We ran r²SCAN on B1 YN (temperature: 300 K) and found that its third- to second-order force ratio F_3/F_2 in percent at classical thermal displacements is 11, its percentage share of four-phonon interactions in the scattering of heat-conducting phonons is 8 and its percentage contribution of tunneling to thermal conductivity is 1. We ran r²SCAN on CsNdO2 (P63/mmc) (at 300 K) and found that its third- to second-order force ratio F_3/F_2 in percent at classical thermal displacements is 19, its percentage share of four-phonon interactions in the scattering of heat-conducting phonons is 11 and its percentage contribution of tunneling to thermal conductivity is 3. We ran r²SCAN on HfNb3O6 (R-3) (at 600 K) and found that its third- to second-order force ratio F_3/F_2 in percent at classical thermal displacements is 17, its percentage share of four-phonon interactions in the scattering of heat-conducting phonons is 5 and its percentage contribution of tunneling to thermal conductivity is 6. We ran r2SCAN+U on MnSiO3 (Pbcn) (temperature: 600 K) and found that its third- to second-order force ratio F_3/F_2 in percent at classical thermal displacements is 20, its percentage share of four-phonon interactions in the scattering of heat-conducting phonons is 26 and its percentage contribution of tunneling to thermal conductivity is 56.